First-principles data

Calculations on interstitial Zn in zinc-blende GaAs (space group F-43m) (charge +1, 1 unpaired electron, no free-carrier scattering, 1e20 defects/cm³) with r2SCAN + T-matrix and Boltzmann transport (remark: this method missed its lab check on dopants that give free carriers; the defect's scattering is probably a little low; leaves out scattering by the defect's spin or reorientation) yield a lattice thermal conductivity at 200 K of 34.8 W/(m K), a lattice thermal conductivity at 400 K of 19.8 W/(m K) and a lattice thermal conductivity at 600 K of 13.8 W/(m K).

Calculations on the Mn<sub>In</sub> defect in bixbyite diindium trioxide (In(C2) site, +1 charge state, 3 unpaired electrons, without free-carrier scattering, defect density 1×10^20 cm^-3) with r2SCAN + T-matrix and Boltzmann transport (remark: this method missed its lab check on dopants that give free carriers; the defect's scattering is probably a little low; leaves out scattering by the defect's spin or reorientation) yield a lattice thermal conductivity at 200 K of 20.5 W/(m K), a lattice thermal conductivity at 400 K of 9.14 W/(m K) and a lattice thermal conductivity at 600 K of 6.13 W/(m K).